Simulation summary

Crystal  Symmetry  System  Method  Result
MoCo2NiSi5  No. 8  +0.5% [001] uniaxial strain  GFN1-xTB (tight binding)  E(ε) − E(0) 0.122 meV/atom; applied uniaxial stress (σ > 0 for tension) 0.337 GPa
tetragonal CaTiO3  No. 140  -1.5% (001) biaxial strain  PET-OMat-S (machine-learned potential)  E(ε) − E(0) 4.919 meV/atom; mean biaxial stress (tension positive) -4.680 GPa
Ca2Ni6SnC  No. 166  -1.2% (0001) biaxial strain  PBEsol  E(ε) − E(0) 2.352 meV/atom; mean biaxial stress (tension positive) -2.216 GPa
ordered HgSe0.2Te0.8  No. 119  [001], [110] shear strain component = +3.6%  LDA  E(ε) − E(0) 2.733 meV/atom; shear stress τ 0.750 GPa
CrPt4Ni3  No. 139  -2.4% [001] uniaxial strain  PBEsol  E(ε) − E(0) 4.750 meV/atom; applied uniaxial stress (σ > 0 for tension) -4.601 GPa
W3Au  No. 223  -0.8% [111] uniaxial strain  AM05  E(ε) − E(0) 0.352 meV/atom; applied uniaxial stress (σ > 0 for tension) -0.963 GPa
Na2CaHfTe4  No. 10  +1% (010) biaxial strain  r2SCAN+D3(BJ)-ATM  E(ε) − E(0) 1.252 meV/atom; mean biaxial stress (tension positive) 0.662 GPa
B19 WIr  Pmma  +2.25% shear strain between [001] and [100]  CHGNet 0.3.0 (machine-learned potential)  E(ε) − E(0) 0.895 meV/atom; shear stress τ 0.773 GPa
Pt2Al3  No. 164  -1% [11-20] uniaxial strain  PET-MAD-S 1.6 (machine-learned potential)  E(ε) − E(0) 0.930 meV/atom; applied uniaxial stress (σ > 0 for tension) -1.853 GPa
corundum-type Mg4Ta2O9  No. 165  -1% (11-20) biaxial strain  PBEsol  E(ε) − E(0) 2.175 meV/atom; mean biaxial stress (tension positive) -3.001 GPa
Li2CaAg2P2  No. 166  -0.8% (10-10) biaxial strain  PET-MAD-S 1.6 (machine-learned potential)  E(ε) − E(0) 0.818 meV/atom; mean biaxial stress (tension positive) -0.920 GPa
CdI2-type SiS2  -  [0001], [11-20] shear strain component = +4.5%  vdW-DF2  E(ε) − E(0) 0.934 meV/atom; shear stress τ 0.327 GPa
wolframite-type InVO4  P2/c  +2.4% biaxial strain in the (001) plane, other dimensions held  PET-OMAD-S (machine-learned potential)  E(ε) − E(0) 13.71 meV/atom; mean biaxial stress (tension positive) 7.795 GPa
hexagonal diamond Si  No. 194  [11-20], [0001] shear strain component = +0.75%  PET-OMAD-S (machine-learned potential)  E(ε) − E(0) 0.149 meV/atom; shear stress τ 0.311 GPa
ZrPt6Ag  No. 123  +1.2% (001) biaxial strain  PET-OMat-S (machine-learned potential)  E(ε) − E(0) 2.939 meV/atom; mean biaxial stress (tension positive) 2.346 GPa
SnGe4Se3Te2  No. 107  +2% (110) biaxial strain  PBEsol  E(ε) − E(0) 7.339 meV/atom; mean biaxial stress (tension positive) 2.324 GPa
LuZnPO  No. 166  +2.4% [0001] uniaxial strain  PBEsol  E(ε) − E(0) 4.665 meV/atom; applied uniaxial stress (σ > 0 for tension) 4.083 GPa
In5SnSb2AsTe  No. 1  +3% (001) biaxial strain  PET-OMat-S+D3(BJ) (machine-learned potential)  E(ε) − E(0) 10.54 meV/atom; mean biaxial stress (tension positive) 1.674 GPa
Y2OsPt3Si4  No. 115  (001) biaxial strain, ε∥ = +2.4%, ε⊥ = 0  PET-OMat-S (machine-learned potential)  E(ε) − E(0) 20.52 meV/atom; mean biaxial stress (tension positive) 7.554 GPa
BiAs2Te3  No. 164  [1-100], [0001] shear strain component = +2.4%  rev-vdW-DF2  E(ε) − E(0) 2.087 meV/atom; shear stress τ 0.962 GPa
InS  Pnnm  +1.5% shear strain between [010] and [001]  MACE-MPA-0 (machine-learned potential)  E(ε) − E(0) 0.291 meV/atom; shear stress τ 0.250 GPa
LaAg2O4  No. 88  (001) biaxial strain, ε∥ = +1.5%, ε⊥ = 0  r2SCAN  E(ε) − E(0) 4.476 meV/atom; mean biaxial stress (tension positive) 3.749 GPa
Sc2CrNi9  No. 123  +0.5% [001] uniaxial strain  PET-OMat-S (machine-learned potential)  E(ε) − E(0) 0.123 meV/atom; applied uniaxial stress (σ > 0 for tension) 0.675 GPa
AgIn3As2Te2  No. 115  [001], [100] shear strain component = +0.75%  OFR2  E(ε) − E(0) 0.124 meV/atom; shear stress τ 0.175 GPa